Simulation summary

crystal; symmetry; functional; DOS within ~0.2 eV of EF [states/eV per atom]; Fermi velocity averaged over the Fermi surface [10⁵ m/s]
Ta; Fm-3m; AM05; 1.198; 5.715